First-principles data

PBEsol run on CoMnAs₂P₂ (P2), 2/2 superlattice finished: calculated band gap = 0.00 eV